| formula | system | functional | remark | electromechanical coupling kt² [%] |
|---|---|---|---|---|
| wurtzite AlN with Ca on 16.7% of the cation sites and Si on 16.7% of the cation sites | stress-free, one quasi-random Al32Ca8Si8N48 cell | HSE06 hybrid DFT | the same calculation in r2SCAN+rVV10 missed its lab check; functionals disagree widely | 2.1 |